Task: estimate the r²SCAN+rVV10 result for (C4H4N2)(C4H4O4) (P-1).
Answer: valence-band separation Ev1 − Ev2 0.00 eV

Task: estimate the r²SCAN+rVV10 result for Sn3SrTe4 (Cmmm).
Answer: valence-band separation Ev1 − Ev2 1.44 eV

Q: What does r2SCAN give for Cu2InO4Sc (P-3m1)?
A: The valence-band separation Ev1 − Ev2 is 0.00 eV.

Q: What does r2SCAN give for Sr2ErGaS5 (Cmc21)?
A: The valence-band separation Ev1 − Ev2 is 0.00 eV.

Task: estimate the r²SCAN+rVV10 result for Bi2S4Sn (C2/m).
Answer: valence-band separation Ev1 − Ev2 0.03 eV

Task: estimate the r2SCAN result for CuGaMo2O8 (C2/c).
Answer: valence-band separation Ev1 − Ev2 0.05 eV

Q: What does r2SCAN give for AcB2O6Y (C2/c)?
A: The valence-band separation Ev1 − Ev2 is 0.56 eV.

Task: estimate the r2SCAN result for mullite-type Al5BO9.
Answer: valence-band separation Ev1 − Ev2 0.04 eV

Task: estimate the r²SCAN+rVV10 result for HNaSb2Sr3 (Immm).
Answer: valence-band separation Ev1 − Ev2 0.22 eV

Q: What does r²SCAN+rVV10 give for C11H13N5O5 (P1)?
A: The valence-band separation Ev1 − Ev2 is 0.04 eV.

Q: What does r2SCAN give for NOSrY (Pbcm)?
A: The valence-band separation Ev1 − Ev2 is 0.19 eV.

Task: estimate the r2SCAN result for H9MnRa (P6_3/mmc).
Answer: valence-band separation Ev1 − Ev2 0.00 eV

Task: estimate the r²SCAN+rVV10 result for Tl4SmY3S8 (R-3m).
Answer: valence-band separation Ev1 − Ev2 0.70 eV

Q: What does r²SCAN+rVV10 give for C6H4N2S2 (P2_1/c)?
A: The valence-band separation Ev1 − Ev2 is 0.00 eV.

Q: What does r²SCAN+rVV10 give for HfRb2S4 (Pbca)?
A: The valence-band separation Ev1 − Ev2 is 0.00 eV.

Task: estimate the r²SCAN+rVV10 result for Ba4Ga2S5Te2 (P4/mbm).
Answer: valence-band separation Ev1 − Ev2 0.00 eV

Task: estimate the r2SCAN result for CsF12In3Tl2 (R-3m).
Answer: valence-band separation Ev1 − Ev2 0.00 eV

Task: estimate the r²SCAN+rVV10 result for Rb2S2SeSn (C2/m).
Answer: valence-band separation Ev1 − Ev2 0.09 eV

Q: What does r²SCAN+rVV10 give for RbNaB2Cl8 (R-3m)?
A: The valence-band separation Ev1 − Ev2 is 0.00 eV.

Task: estimate the r2SCAN result for BiLi6Sb (R-3m).
Answer: valence-band separation Ev1 − Ev2 0.00 eV

Q: What does r²SCAN+rVV10 give for dibismuth triselenide (P-3m1)?
A: The valence-band separation Ev1 − Ev2 is 0.97 eV.

Task: estimate the r2SCAN result for AlCa2GaO5 (Cmc2_1).
Answer: valence-band separation Ev1 − Ev2 0.01 eV

Task: estimate the r²SCAN+rVV10 result for Ca3S7Sn2 (P6_3).
Answer: valence-band separation Ev1 − Ev2 0.00 eV

Task: estimate the r²SCAN+rVV10 result for C19H10ClNO4 (Cc).
Answer: valence-band separation Ev1 − Ev2 0.04 eV

Task: estimate the r2SCAN result for NaZn(CO3)(OH) (Pc).
Answer: valence-band separation Ev1 − Ev2 0.31 eV

Q: What does r2SCAN give for CsLiO3Th (Cmcm)?
A: The valence-band separation Ev1 − Ev2 is 0.19 eV.

Q: What does r²SCAN+rVV10 give for Sr8As5Br (I-4)?
A: The valence-band separation Ev1 − Ev2 is 0.00 eV.

Q: What does r2SCAN give for BaCr2HgO8 (R-3)?
A: The valence-band separation Ev1 − Ev2 is 0.03 eV.

Task: estimate the r2SCAN result for CLa2N2O4Si (P2_1/c).
Answer: valence-band separation Ev1 − Ev2 0.00 eV

Task: estimate the r²SCAN+rVV10 result for RbSnS4 (P21/c).
Answer: valence-band separation Ev1 − Ev2 0.03 eV

Q: What does r2SCAN give for ordered Sr0.5Ca0.5HCl (P4mm)?
A: The valence-band separation Ev1 − Ev2 is 0.34 eV.

Task: estimate the r²SCAN+rVV10 result for C18H24K2O8S2 (P-1).
Answer: valence-band separation Ev1 − Ev2 0.19 eV